Simulation summary

When the LiH (100)/ZnSe (100) interface is calculated with r2SCAN+rVV10, the work of separation is 0.61 J/m², the shortest distance across is 1.73 Å and the interface dipole is -1.43 eV.
We ran HSE06 on SiO2/Si(001):Cl_i, abrupt interface (areal density 1.69 × 10¹⁴ cm⁻²) (remark: another sort of site lies lower; a nearly equal site gives another shift; this method puts another site lower; an idealized interface; this method failed its lab check) and found that its segregation energy (from the interior of Si) is -1.32 eV.
We ran r2SCAN+rVV10 with HSE06 band edges on I-42d ZnGeAs2(100) on P-4m2 Si3Ge(110) [diamond structure (100)], fit 2 (remark: not checked against measurements) and found that its valence offset (film less substrate) is 0.33 eV and its conduction offset (film less substrate) is 0.53 eV.
We ran r2SCAN+rVV10 with HSE06 band edges on Fd-3m ZrW2(111) on P-3m1 La2O3(0001) (remark: this method failed a lab check: a barrier's change between two metals on one substrate) and found that its electron barrier is 1.39 eV and its hole barrier is 3.89 eV.
We ran r2SCAN+rVV10 with HSE06 band edges on a bilayer with PtSeTe on top of MoTeS (remark: unreliable, as it has next to no gap; this method failed a lab check: barrier for holes) and found that its hole barrier from the lower sheet into the upper is -1.204 eV.
We ran r2SCAN on the HfO2–crystalline Nb3Ni interface, interfacial oxygen 4.5 nm⁻² (remark: a learned potential made the glass) and found that its work function of the parted electrode is 4.619 eV and its unrelaxed work of separation is 3.361 J/m².
When the HfZn2–F-terminated diamond (100) interface is calculated with r2SCAN with HSE06 band edges (remark: this method failed its lab check), the electron barrier is 0.67 eV and the hole barrier is 4.62 eV.
When AlInAs2 (112) [zincblende (110)]/ZnSnAs2 (110), fit 2 is calculated with r2SCAN+rVV10 with HSE06 band edges (remark: not checked against measurements), the valence offset (film less substrate) is -0.28 eV and the conduction offset (film less substrate) is 0.48 eV.
When the IrO2 (100)/ZrGeTe4 (010) interface is calculated with r2SCAN+rVV10 (remark: this method failed a lab check: work of separation), the work of separation is 0.68 J/m².
When the Rh (111)/HfS2 (0001) interface is calculated with r2SCAN+rVV10, the shortest distance across is 2.23 Å and the interface dipole is -0.13 eV.
We ran r2SCAN on the Al2O3–crystalline AlTa interface, interfacial oxygen 4.5 nm⁻² (remark: a learned potential made the glass) and found that its work function of the parted electrode is 4.340 eV and its unrelaxed work of separation is 2.179 J/m².
When the Y3Ge5–ZnO (000-1) interface is calculated with r2SCAN, the interface energy is -3.83 J/m².
When a bilayer with MoSe2 on top of SnS2 is calculated with r2SCAN+rVV10 with HSE06 band edges (remark: this method failed a lab check: barrier for holes), the hole barrier from the lower sheet into the upper is -1.725 eV.
We ran r2SCAN+rVV10 with HSE06 band edges on P63/mmc NiSb(10-11) on P4mm PbTiO3(100) (remark: this method failed a lab check: a barrier's change between two metals on one substrate) and found that its electron barrier is 1.04 eV and its hole barrier is 1.82 eV.
We ran r2SCAN+rVV10 on the SiS2 (010)/Au2O3 (010) interface and found that its work of separation is 1.05 J/m², its shortest distance across is 1.62 Å and its interface dipole is -1.15 eV.
When Fm-3m TbAs(100) on Cmcm Zr3AlN(001) is calculated with r2SCAN+rVV10, the work of separation is 1.82 J/m², the shortest distance across is 2.62 Å and the contact potential is 0.41 eV.
We ran HSE06 + SOC on a HgMgTe (Hg content 18.75%)/InGaSb (In content 93.75%) heterostructure, pseudomorphic on InSb(110) (remark: a layer has next to no gap; this method failed a lab check: barrier for electrons) and found that its electron barrier from the first layer into the second is -0.835 eV.
When the NiTiO3 (10-11)/ferroelectric orthorhombic HfO2 (100) interface is calculated with r2SCAN+rVV10, the work of separation is 1.94 J/m², the shortest distance across is 1.93 Å and the interface dipole is -1.18 eV.
We ran r2SCAN on the HfO2–crystalline WC interface, interfacial oxygen 7 nm⁻² (remark: a learned potential made the glass) and found that its work function of the parted electrode is 5.643 eV.
We ran r2SCAN+rVV10 on I4/mmm Gd2BiO2(001) on P21/m ZrSe3(001) and found that its shortest distance across is 2.88 Å and its interface dipole is -0.86 eV.
When I-42d AgAlSe2(101) on F-43m InP(110) is calculated with r2SCAN+rVV10, the work of separation is 0.63 J/m², the shortest distance across is 2.46 Å and the interface dipole is -0.11 eV.
We ran r2SCAN+rVV10 on the monoclinic Al2O3 (100)/WN (10-10) interface (remark: an idealized interface; this method failed its lab check) and found that its inverse interface capacitance with relaxed ions is -1.9 m²/F and its added equivalent oxide thickness with relaxed ions is -0.7 Å.
When Cr(110) on La2O3(0001) (A-type sesquioxide structure) is calculated with r2SCAN+rVV10 with HSE06 band edges, the electron barrier is 0.83 eV.
We ran r2SCAN with hybrid band edges on a 4H-SiC channel with a Ho0.7Ga0.3O1.5 dielectric (remark: a learned potential made the glass; 4f levels left out) and found that its hole barrier is 2.341 eV.
When Sb (0001) in contact with Pd-terminated PdCoO2 (0001) is calculated with r2SCAN+rVV10 (remark: this method failed its lab check), the work of separation is 2.71 J/m², the work of adhesion (at most twice the metal's surface energy) is 0.60 J/m² and the contact angle is 0 degrees.
When AgGaS2 (101)/CuAlSe2 (101) is calculated with r2SCAN+rVV10 (remark: not checked against measurements), the valence offset (film less substrate) is -0.76 eV and the conduction offset (film less substrate) is -0.70 eV.
When an AlGaN (Al content 50%)/GaN heterostructure, pseudomorphic on GaN(0001) is calculated with HSE06 + SOC (remark: this method failed a lab check: barrier for holes), the hole barrier from the first layer into the second is -0.331 eV.
We ran r2SCAN+rVV10 on the TmIn3 (110)/LaCrO3 (100) interface (remark: this method failed a lab check: work of separation) and found that its work of separation is 1.83 J/m².
When the Al2O3–Zr3Tl interface is calculated with r2SCAN (remark: a learned potential made the glass), the work function of the parted electrode is 3.519 eV and the unrelaxed work of separation is 2.045 J/m².
When the SrZn2As2 (0001)/PrCuS2 (001) interface is calculated with r2SCAN+rVV10, the work of separation is 0.58 J/m², the shortest distance across is 2.28 Å and the interface dipole is -0.18 eV.
When the MgGa2–Ge (100) interface is calculated with r2SCAN with HSE06 band edges (remark: this method failed its lab check), the electron barrier is 0.45 eV and the hole barrier is 0.20 eV.
We ran r2SCAN on amorphous Si0.6Be0.4O1.6 on 4H-SiC (remark: a learned potential made the glass) and found that its insulator density is 2.232 g/cm³ and its insulator's optical permittivity is 2.231.